According to PBEsol on HSE06 geometries, vanadium replacing Si adjacent to Sc replacing Si in 4H-SiC (P6<sub>3</sub>mc) (4H polytype, charge +1, spin 1/2, on the quasi-cubic site of Si and the quasi-cubic site of Si, about C1 symmetry, nucleus: V with 4 C at 1.83 to 1.93 Å, part of the defect, 5.13 Å from the atom with the most spin) (remark: not checked against measurements) has a C<sub>Q</sub>(⁵¹V) of 3.87 MHz.